First-principles data

alpha-Al$_{2}$O$_{3}$ (#167), complex formed by substitutional C on the O site and substitutional Ca on the Al site (C$_{O}$–Ca$_{Al}$), charge 0, spin 1/2, about C1 symmetry, nucleus: Ca with 5 O at 2.10 to 2.48 Å and 1 C at 2.31 Å, part of the defect, 2.31 Å from the atom with the most spin by DD-PBE0 on HSE06 geometries (remark: this charge is never the stable one) -> ⁴³Ca nuclear quadrupole coupling constant -5.37 MHz, ∫(ρ↑ − ρ↓) dV over the atom's Voronoi cell 0.006 electrons